First-principles data

- Sc2CaHfO6 (space group R-3, rhombohedral), at 3 GPa: PBE mh* (harmonic average over directions) 2.935 mₑ
- hexagonal lanthanum oxysulphide, +1.2% biaxial strain in the (10-10) plane: rSCAN mh* (harmonic average over directions) 1.325 mₑ
- indium(II) sulfide, 2D slab, -1.5% uniaxial strain in its plane, at right angles to a shortest lattice vector: TPSS (remark: doubtful) mh* (harmonic average over directions) 4.267 mₑ
- Cd4ZnS3Se2 (space group R3m): r2SCAN mh* (harmonic average over directions) 0.366 mₑ
- AlGa2N3 (space group P-3m1, trigonal): LDA (remark: doubtful) mh* (harmonic average over directions) 0.728 mₑ
- La2TiFeO6 (space group Amm2, orthorhombic): PBE (remark: doubtful) mh* (harmonic average over directions) 4.569 mₑ
- Mg2SSe (space group Cm, monoclinic): LDA mh* (harmonic average over directions) 0.665 mₑ
- MoWSe4 (space group P-3m1), -1.2% uniaxial strain along [11-20]: GFN1-xTB (tight binding) mh* (harmonic average over directions) 0.815 mₑ, strain energy per atom 1.326 meV atom⁻¹, tension-positive uniaxial stress -1.864 GPa
- TiSn2GeO8 (space group Cmm2), on the lattice of HfSn2GeO8: r2SCAN mh* (harmonic average over directions) 1.609 mₑ
- Mg2GaAl3O8 (space group C2/m, monoclinic), -0.8% biaxial strain in the (100) plane: LDA (remark: doubtful) mh* (harmonic average over directions) 1.712 mₑ
- SnZnO2 (space group P4mm), at 1.5 GPa: PBE+D3+U (remark: doubtful) mh* (harmonic average over directions) 0.816 mₑ
- 24R-carborundum (space group R3m, rhombohedral): GFN1-xTB (tight binding) mh* (harmonic average over directions) 0.882 mₑ; vs experiment: SiC (6H, P63mc): hole mass 1 m_e (single overall value)
- hexagonal lanthanum sesquioxide (space group P-3m1, trigonal), -1.5% biaxial strain in the (11-20) plane: PBE (remark: doubtful) mh* (harmonic average over directions) 1.529 mₑ
- InAl2P3 (space group P3m1, trigonal): PBEsol mh* (harmonic average over directions) 0.350 mₑ
- Ge2Bi2Te5 (space group Cm, monoclinic): PBEsol (remark: doubtful: the gap is so narrow that the bands may be inverted) mh* (harmonic average over directions) 0.133 mₑ
- Al2BN3 (space group P3m1): PBE mh* (harmonic average over directions) 0.827 mₑ
- YSc4In2N7 (space group R3m, rhombohedral), -3% biaxial strain in the (11-20) plane: PBEsol mh* (harmonic average over directions) 0.396 mₑ, strain energy per atom 30.48 meV atom⁻¹, average of the two in-plane principal stresses (tension taken as positive) -13.88 GPa
- diantimony tritelluride (space group Pnma, orthorhombic): TPSS (remark: doubtful) mh* (harmonic average over directions) 1.576 mₑ; vs experiment: Sb2Te3 (R-3m): hole mass 0.34 m_e (300 K)
- KScSn2O6 (space group Amm2, orthorhombic): PBEsol mh* (harmonic average over directions) 1.563 mₑ
- SnSiO4 (space group I-4): GLLB-SC (remark: doubtful) mh* (harmonic average over directions) 4.491 mₑ
- Ge2SSe3 (space group C2, monoclinic): r2SCAN (remark: doubtful) mh* (harmonic average over directions) 0.568 mₑ
- hafnium germanate (space group P-4m2, tetragonal): r2SCAN (remark: doubtful) mh* (harmonic average over directions) 1.624 mₑ
- Cd3ZnHgSeTe4 (space group C222, orthorhombic): PBE (remark: doubtful: the gap is so narrow that the bands may be inverted) mh* (harmonic average over directions) 0.072 mₑ
- AlBN2 (space group Cm, monoclinic), at 12 GPa: LDA (remark: doubtful) mh* (harmonic average over directions) 0.999 mₑ
- 2H-CuGaO2 (space group P63/mmc), -1.5% biaxial strain in the (0001) plane: PBE (remark: doubtful) mh* (harmonic average over directions) 2.776 mₑ
- orthorhombic perovskite barium lead oxide, +1% uniaxial strain along [100], other dimensions held: PBEsol (remark: doubtful: the gap is so narrow that the bands may be inverted) mh* (harmonic average over directions) 1.628 mₑ
- CdHgS2 (space group Cm, monoclinic), +1% uniaxial strain along [100], other dimensions held: r2SCAN mh* (harmonic average over directions) 0.217 mₑ, strain energy per atom 0.517 meV atom⁻¹, tension-positive uniaxial stress 0.833 GPa
- Mg2GeSiO6 (space group R3, rhombohedral), -0.5% biaxial strain in the (0001) plane: PBE mh* (harmonic average over directions) 2.103 mₑ
- NaLiNb2O6 (space group Cmmm, orthorhombic): PBE (remark: doubtful) mh* (harmonic average over directions) 1.732 mₑ
- SiGe2N4 (space group P21/m, monoclinic), +1% biaxial strain in the (010) plane: PBEsol (remark: doubtful) mh* (harmonic average over directions) 9.335 mₑ
- Bi2InGaO6 (space group P-6m2, hexagonal), at 6 GPa: PBE mh* (harmonic average over directions) 1.317 mₑ
- BiAsSe2Te (space group R3m): PBEsol mh* (harmonic average over directions) 0.161 mₑ